Computed values

| Crystal | Space group | System | Method | Remark | Work function [eV] |
|---|---|---|---|---|---|
| RhNi3 | P6_3/mmc | (0001) surface, 4.1-Å-thick slab | r2SCAN | - | 5.04 |
| Ti4WRu3 | P4/mmm | (110) surface, 4.3-Å-thick slab | r2SCAN | - | 4.13 |
| Zr2C | - | slab cut parallel to the (001) plane, around 9 angstroms thick, outermost zirconium swapped out for vanadium | r2SCAN | - | 4.08 |
| SrLaPt2P2 | P-3m1 | (11-20) surface, 8.3-Å-thick slab | MS-B86bl | - | 3.50 |
| CoAg2Al2 | I4mm | (110) surface, 14.6-Å-thick slab | r2SCAN+rVV10 | - | 4.72 |
| Zr2TiRh3 | Immm | (001) surface, 21.9-Å-thick slab | HSE06 | - | 3.99 |
| InGa3 | - | slab cut parallel to the (100) plane, ~8 Å thick ({110} of the parent tetragonal lattice) | AM05 | - | 3.94 |
| WRu6Al5 | Cmmm | (010) surface, 12.7-Å-thick slab | PBEsol | - | 4.73 |
| ZrO2 | - | (110) film, about 7 Å thick, with S for the outermost O | PBEsol | - | 4.16 |
| HfNb2Sn | P2_1/m | (010) surface, 5.4-Å-thick slab | r2SCAN | - | 3.87 |
| Zr4GeC2S | P-6m2 | (11-20) surface, 5.0-Å-thick slab | PBEsol | - | 3.33 |
| ZrMnPt2 | - | (100) film, about 8 Å thick, with Co for the outermost Mn | r2SCAN | doubtful: the cell isn't fully relaxed | 4.35 |
| NiCuSn6 | R-3 | (11-20) surface, 9.3-Å-thick slab | PBEsol | - | 4.32 |
| MgSc3In2 | P4/mmm | (110) surface, 5.0-Å-thick slab | r2SCAN | - | 4.06 |
| VIrAl2 | Fm-3m | (110) surface, 8.5 Å film | HLE17 | doubtful | 5.13 |
| ZrTi4Ir | C2/m | (010) surface, 6.7-Å-thick slab | PBEsol | - | 4.34 |
| BaNi2Ga2 | I4/mmm | (100) surface, 8.3-Å-thick slab | HSEsol | - | 3.26 |
| Sr5Mg | - | slab cut parallel to the (10-10) plane, ~12 Å thick ({11-20} of the parent hexagonal lattice), outermost Sr replaced by Ca | HSE06 | - | 2.57 |
| HfTi3P2 | I4mm | (100) surface, 7.2 Å film | r2SCAN | - | 3.76 |
| IrRh3Cu3 | P63/m | (0001) surface, 10.8 Å film | optB88-vdW | - | 5.36 |
| CuPtSb | F-43m | (110) surface, 8.6-Å-thick slab | HSEsol | - | 5.02 |
| ZrTiNbN3 | I4mm | (110) surface, 8.8-Å-thick slab | PBEsol | - | 2.73 |
| CaPd2Au4 | I4/mmm | (101) surface, 4.2-Å-thick slab | HSE06 | doubtful | 4.96 |
| rock-salt YSb | Fm-3m | (001) surface, 9.2-Å-thick slab | HSE06 | - | 3.89 |
| MgCo4Sn6 | I-42m | (001) surface, 14.0-Å-thick slab | LDA | - | 4.65 |
| VAl5 | P6322 | (10-10) surface, 4.2 Å film | PBEsol | - | 4.20 |
| RbK2PtO4 | I-4m2 | (100) surface, 12.7-Å-thick slab | HSE06 | - | 4.85 |
| HfTaS2Se2 | Cm | atomically thin sheet, 1-layer | r2SCAN+SOC | doubtful | 5.32 |
| InSn3Se4 | P4/mmm | (110) surface, 14.8-Å-thick slab | PBEsol | - | 4.17 |
| PdAu3Sn6 | P3m1 | (11-20) surface, 4.5-Å-thick slab | PBEsol | - | 4.45 |
| D024 ZrPt3 | - | (0001) surface, 20.8-Å-thick slab | SG4 | - | 4.92 |
| CaNi2In2 | C2/m | (110) surface, 11.1-Å-thick slab | PBEsol | - | 4.15 |